According to r²SCAN, Mg7Ge9O24 (P1, #1) has a bulk modulus of 97 GPa.

At the r²SCAN level, Mn4Fe8Ru2Si4Bi5 (Cmmm, #65) shows a bulk modulus of 81 GPa.

According to PBEsol, Ti4Au2SiC2 (P63/mmc, #194) has a bulk modulus of 172 GPa.

According to r²SCAN, Y3Ru (Pnma, #62) has a bulk modulus of 62 GPa.

At the r²SCAN level, Ca4NiHf3O12 (P-1, #2) shows a bulk modulus of 173 GPa.

At the r²SCAN level, YZrAsS (P4/nmm, #129) shows a bulk modulus of 103 GPa.

According to r²SCAN, cubic AlV2O4 has a bulk modulus of 216 GPa.

According to r²SCAN, AgInGeS4 (Pna21) has a bulk modulus of 30 GPa.